{"formula": "non-crystalline SiO2 with 4.1 surface OH groups per square nanometer", "case": "RuO4 adsorbed on a full inhibitor layer of octylphosphonic acid (bound by OctPO3H2 + OH* → PC8H18O3* + H2O; 4.1 per nm²), supercell area of 1.45 nm²", "xc": "transition-state theory on optB88-vdW//r2SCAN+rVV10", "remark": "not checked against measurements; one patch of a glass that a learned potential made; the slab has a lower form; with estimated vibrations", "Arrhenius activation energy of molecular desorption at 250 °C [eV]": 0.55, "base-10 logarithm of the rate constant for desorption of the intact molecule in s⁻¹ at 150 °C": 8.8, "base-10 logarithm of the rate constant for desorption of the intact molecule in s⁻¹ at 250 °C": 10.1, "base-10 logarithm of the rate constant for desorption of the intact molecule in s⁻¹ at 350 °C": 10.9}